Ag4SbSe5 [I4/m]; r2SCAN meta-GGA; dip position in the reflection spectrum 610 nm; reflectivity at the bottom of the spectral dip 33 %
MgPd6Cu2 [P42/mnm]; r2SCAN meta-GGA; calculated E_gap 0.00 eV
C12H15NO5S [P21]; HSE06 hybrid DFT; calculated min. direct gap 5.44 eV; calculated band gap in the presence of spin-orbit coupling 5.44 eV
Sr2PdCu3Ga4 [P-4m2]; r2SCAN meta-GGA; distance between the nearest copper and gallium atoms 2.50 Å; distance between the nearest palladium and gallium atoms 2.50 Å; distance between the nearest strontium and copper atoms 3.28 Å
Cu2ZnAl [Pmm2]; r2SCAN meta-GGA; absorption cross section per unit volume of a small sphere in water from 400 to 700 nm 12 μm²/μm³; absorption cross section per unit volume of a small sphere in water from 700 to 1350 nm 5.4 μm²/μm³
SrW4O12 [Im-3m]; r²SCAN+U; free-carrier plasma energy without interband screening 4.26 eV; energy of the lowest plasmon mode 1.99 eV; transparency window width above the plasmon energy 1.53 eV; plasmonic quality factor −ε1/ε2 at 633 nm 0.77; solar energy absorption of an opaque layer 43 %; luminous transmittance of a 10 nm thick film 98 %
SrCoTaO5 [C2/c]; r²SCAN+U; net magnetic moment μ 0.00 μB/atom
Na4SrAs2 [R-3m]; r²SCAN+rVV10; average electron effective mass 0.13 m0
Ta5NbRu4 [C2/m]; r2SCAN meta-GGA; electronic density of states at the Fermi level N(EF) 0.70 per eV per atom
Ni3Pt2Si2 [C2/m]; r2SCAN meta-GGA; V/N 12.3 Å³/atom
Sc5Ir2Ga5 [Immm]; r2SCAN meta-GGA; ε″ (interband, 3 eV) 14; ε″ (interband, 5 eV) 10
La3Si2O [C2/c]; r2SCAN meta-GGA; optical reflectivity R at 450 nm 43 %; optical reflectivity R at 550 nm 45 %; optical reflectivity R at 633 nm 42 %; optical reflectivity R at 650 nm 41 %
NaNdCu2F8 [I422]; r2SCAN meta-GGA; effective mass of holes in the a–b plane 27 m0
Rb3GeS3 [C2/m]; r²SCAN+rVV10; C44 17.2 GPa; C55 16.3 GPa; C66 9.0 GPa; C15 6.5 GPa; C25 0.3 GPa; C35 4.0 GPa
Ag3Au3Ga2 [Cmcm]; r2SCAN meta-GGA; calculated band gap in the presence of spin-orbit coupling 0.00 eV
KMg2(HPO4)(PO4)·15H2O [P1]; r²SCAN+rVV10; ⟨V_Bader⟩(K) 20.6 Å3; ⟨V_Bader⟩(Mg) 4.8 Å3; ⟨V_Bader⟩(H) 1.7 Å3; ⟨V_Bader⟩(P) 2.9 Å3; ⟨V_Bader⟩(O) 17.5 Å3